Within DFT (LDA), Co4Ga3Ge (space group P4/mmm) is found to have a net magnetic moment μ of 0.2 Bohr magnetons per atom.